With r2SCAN+rVV10, we obtain for C$_{8}$H$_{18}$Cl$_{2}$N$_{6}$O$_{4}$Pt [P$\bar{1}$] a nearest-neighbour H–Cl distance of 2.21 Å.

Calculations on La2IrS [R-3m] with r2SCAN+rVV10 yield a nearest-neighbour La–Ir distance of 2.90 Å and a nearest-neighbour La–S distance of 3.04 Å.

Calculations on Cs1 Se4 Sr1 V1 [P2$_{1}$/m] with r2SCAN+rVV10 yield a nearest-neighbour V–Se distance of 2.26 Å, a nearest-neighbour Sr–Se distance of 3.11 Å and a nearest-neighbour Cs–Se distance of 3.58 Å.

With r2SCAN+rVV10, we obtain for B1 F1 O4 Pb3 [Pbcm] a nearest-neighbour B–O distance of 1.38 Å, a nearest-neighbour Pb–O distance of 2.18 Å and a nearest-neighbour Pb–F distance of 2.54 Å.

Calculations on Ag1 Sn1 Te3 [C2/m] with r2SCAN+rVV10 yield a nearest-neighbour Ag–Te distance of 2.79 Å, a nearest-neighbour Sn–Te distance of 2.80 Å and a NN Te–Te separation of 2.80 Å.

Calculations on Cl8 Li1 Mn2 Rb3 [P$\bar{3}$m1] with r2SCAN+U+rVV10 yield a nearest-neighbour Mn–Cl distance of 2.30 Å, a nearest-neighbour Li–Cl distance of 2.55 Å and a nearest-neighbour Rb–Cl distance of 3.10 Å.

With r2SCAN+U+rVV10, we obtain for Cs2MnCl2F2 [I4/mmm] a nearest-neighbour Mn–F distance of 2.32 Å, a nearest-neighbour Mn–Cl distance of 2.47 Å and a nearest-neighbour Cs–F distance of 3.09 Å.

With r2SCAN, we obtain for Nb4 Ru5 Sc1 [P4/mmm] a nearest-neighbour Nb–Ru distance of 2.70 Å and a nearest-neighbour Sc–Ru distance of 2.80 Å.

Calculations on Bi1 La4 Sb2 Se1 [P2/m] with r2SCAN+rVV10 yield a nearest-neighbour La–Se distance of 3.19 Å, a nearest-neighbour La–Sb distance of 3.20 Å and a nearest-neighbour La–Bi distance of 3.24 Å.

With r2SCAN, we obtain for Ba3YbRuIrO9 [P63mc] a nearest-neighbour Ru–O distance of 1.92 Å, a nearest-neighbour Ir–O distance of 1.97 Å, a nearest-neighbour Yb–O distance of 2.15 Å and a nearest-neighbour Ba–O distance of 2.89 Å.

With r2SCAN, we obtain for In1 Rh4 Y5 [P4/mmm] a nearest-neighbour Y–Rh distance of 2.94 Å and a nearest-neighbour Y–In distance of 3.33 Å.

Calculations on Br8 Mn1 Pb1 Sr2 [P2/m] with r2SCAN+U+rVV10 yield a nearest-neighbour Mn–Br distance of 2.71 Å, a nearest-neighbour Pb–Br distance of 2.98 Å and a nearest-neighbour Sr–Br distance of 3.00 Å.

With r2SCAN+U, we obtain for FrLiWO4 [I-4] a nearest-neighbour W–O distance of 1.78 Å, a nearest-neighbour Li–O distance of 1.91 Å and a nearest-neighbour Fr–O distance of 3.30 Å.

Calculations on Al2 Cu1 Zn1 [R$\bar{3}$m] with r2SCAN yield a nearest-neighbour Cu–Al distance of 2.55 Å and a nearest-neighbour Zn–Al distance of 2.71 Å.

Calculations on Cl4 Tl1 [C2/m] with r2SCAN+rVV10 yield a NN Cl–Cl separation of 1.99 Å and a nearest-neighbour Tl–Cl distance of 2.60 Å.

Calculations on B4 Nd1 Os4 [P4$_{2}$/n] with r2SCAN yield a NN B–B separation of 1.78 Å, a nearest-neighbour Os–B distance of 2.13 Å and a nearest-neighbour Nd–B distance of 2.92 Å.

Calculations on Pd1 Sr2 [C2/m] with r2SCAN+rVV10 yield a NN Pd–Pd separation of 2.85 Å and a nearest-neighbour Sr–Pd distance of 3.09 Å.

Calculations on C$_{6}$H$_{22}$BiCl$_{6}$N$_{3}$O [P$\bar{1}$] with r2SCAN+rVV10 yield a nearest-neighbour H–O distance of 0.97 Å, a nearest-neighbour N–H distance of 1.02 Å, a nearest-neighbour H–C distance of 1.09 Å, a nearest-neighbour H–Cl distance of 2.17 Å and a nearest-neighbour Bi–Cl distance of 2.71 Å.

Calculations on Y2PdAl6Si4 [R-3m] with r2SCAN yield a nearest-neighbour Al–Si distance of 2.49 Å, a nearest-neighbour Pd–Al distance of 2.51 Å and a nearest-neighbour Y–Si distance of 2.94 Å.

With r2SCAN, we obtain for Li3 Pd4 Sb1 [I4/mmm] a nearest-neighbour Li–Pd distance of 2.60 Å and a nearest-neighbour Pd–Sb distance of 2.68 Å.

Calculations on C$_{7}$H$_{3}$ClN$_{4}$ [P2$_{1}$/c] with r2SCAN+rVV10 yield a nearest-neighbour H–N distance of 1.03 Å, a nearest-neighbour C–H distance of 1.08 Å, a nearest-neighbour C–N distance of 1.16 Å, a NN C–C separation of 1.37 Å and a nearest-neighbour C–Cl distance of 1.72 Å.

Calculations on Al6 Fe6 Ti1 [Immm] with r2SCAN yield a NN Fe–Fe separation of 2.44 Å, a nearest-neighbour Fe–Al distance of 2.51 Å and a nearest-neighbour Ti–Al distance of 2.76 Å.

Calculations on Ir1 Lu3 [Pnma] with r2SCAN yield a nearest-neighbour Lu–Ir distance of 2.69 Å.

With r2SCAN+U+rVV10, we obtain for Br4 Mg1 Mn1 [P2/m] a nearest-neighbour Mg–Br distance of 2.67 Å and a nearest-neighbour Mn–Br distance of 2.69 Å.

Calculations on Ni8Rh2Sn [C2/m] with r2SCAN yield a NN Ni–Ni separation of 2.46 Å, a nearest-neighbour Ni–Rh distance of 2.48 Å and a nearest-neighbour Ni–Sn distance of 2.59 Å.

Calculations on NdAu2Si2 [I4/mmm] with r2SCAN yield a NN Si–Si separation of 2.34 Å, a nearest-neighbour Au–Si distance of 2.56 Å and a nearest-neighbour Nd–Si distance of 3.26 Å.

With r2SCAN, we obtain for Ba2 Br1 Eu1 O3 [P4/nmm] a nearest-neighbour Eu–O distance of 2.21 Å, a nearest-neighbour Ba–O distance of 2.46 Å and a nearest-neighbour Eu–Br distance of 3.25 Å.

Calculations on H8 O8 Sn1 Sr2 [P2$_{1}$/c] with r2SCAN yield a nearest-neighbour O–H distance of 0.96 Å, a nearest-neighbour Sn–O distance of 2.06 Å and a nearest-neighbour Sr–O distance of 2.49 Å.

Calculations on Ni16 Si7 V6 [Fm$\bar{3}$m] with r2SCAN yield a nearest-neighbour Ni–Si distance of 2.23 Å and a nearest-neighbour V–Ni distance of 2.63 Å.

With r2SCAN, we obtain for LaMg2Al9 [R-3m] a NN Al–Al separation of 2.68 Å, a nearest-neighbour Mg–Al distance of 3.14 Å and a nearest-neighbour La–Al distance of 3.19 Å.

Calculations on CsBa2Al2F11 [I4/mmm] with r2SCAN yield a nearest-neighbour Al–F distance of 1.80 Å, a nearest-neighbour Ba–F distance of 2.76 Å and a nearest-neighbour Cs–F distance of 3.08 Å.

With r2SCAN+rVV10, we obtain for Cl6 Fr2 K1 Tm1 [Fm$\bar{3}$m] a nearest-neighbour Tm–Cl distance of 2.58 Å, a nearest-neighbour K–Cl distance of 2.94 Å and a nearest-neighbour Fr–Cl distance of 3.90 Å.